When an O vacancy (charge +1; the missing O was bonded to 2 In and 1 Zn; nearest metals In at 1.9 Å, In at 2.2 Å, Zn at 2.5 Å, Ga at 3.4 Å and Ga at 3.6 Å) in amorphous InGaZnO4 is calculated with LAK on r2SCAN geometries (remark: not checked against measurements; a learned potential made the glass; this form is never the stable one in HSE06), the RMS field spread σB of the whole In, Ga and H EPR hyperfine pattern about its center of gravity is 374.0 mT, the rms EPR linewidth ΔB_rms (whole pattern, In, Ga and H hyperfine structure, top-contributing nucleus left out) is 91.1 mT and the participation ratio P of the spin distribution (~170-atom cell, whole cell = 1) is 0.039.